Computed values

With DFT-r2SCAN, we obtain for a neutral Si-on-Sn antisite in Si5Ge4Sn [Imm2] (50-atom cell, from the pure elements) a formation enthalpy of -0.40 eV. With WC, we obtain for Oᵢ× in monoclinic MgCdZnO₃ [P2₁/m, #11] (pure-element reservoirs, 24-atom supercell) (remark: doubtful: it includes the strain energy of another functional's geometry) a formation enthalpy of 1.69 eV. Calculations on V_O× (5-fold site) in post-perovskite calcium iridate (pure-element reservoirs, 30-atom supercell) with DFT (LDA) (remark: doubtful: it includes the strain energy of another functional's geometry) yield a formation enthalpy of 3.97 eV. Calculations on V_Te× (next to 3 Nb) in hexagonal NbMoTe₄ [P6̄m2, #187] (pure-element reservoirs, 24-atom supercell) with DFT-r2SCAN (remark: doubtful: it includes the strain energy of another functional's geometry) yield a formation enthalpy of 1.74 eV. Calculations on V_N× (site 3 of 3) in rhombohedral ordered Al₀.₂Sc₀.₈N [R3̄m, #166] (pure-element reservoirs, 40-atom supercell) with MACE-MPA-0 (machine-learned potential) yield a formation enthalpy of 3.45 eV. Calculations on Pb_Sn× in rhombohedral PbSnO₃ (lead metastannate) [R3c, #161] (pure-element reservoirs, 30-atom supercell) with DFT-PBEsol yield a formation enthalpy of 2.65 eV. With DFT-r2SCAN, we obtain for Ir_P× in tetragonal BaIr₂P₂ [I4/mmm, #139] (pure-element reservoirs, 25-atom supercell) (remark: doubtful: it includes the strain energy of another functional's geometry) a formation enthalpy of 1.30 eV. Calculations on Te_Bi× (site 3 of 4) in monoclinic ordered Bi₂Se₁.₅Te₁.₅ [Cm, #8] (pure-element reservoirs, 30-atom supercell) with rVV10 yield a formation enthalpy of 1.20 eV. With DFT-PBE, we obtain for V_Al× in 2H-aluminium nitride (in-plane strain: -1.5% biaxial, plane: (0001), cell size: 36 atoms, μ_N at the N-rich limit) a formation enthalpy of 6.35 eV. Calculations on Ag_Cr× (site 2 of 2) in tetragonal AgInCr₂O₈ [I4̄, #82] (pure-element reservoirs, 24-atom supercell) with DFT-PBE (remark: doubtful) yield a formation enthalpy of 10.17 eV. With DFT-PBE, we obtain for V_Sn× in trigonal Pb₂SnS₂Se [P3m1, #156] (referenced to the elemental phases, 24 atoms per supercell, biaxial ε∥ = +1% in (0001)) a formation enthalpy of 1.64 eV. Calculations on Ga_Al× in tetragonal Cu₂GaAlSe₄ [I4̄, #82] (pure-element reservoirs, 32-atom supercell) with PET-OMat-S (machine-learned potential) yield a formation enthalpy of 0.61 eV.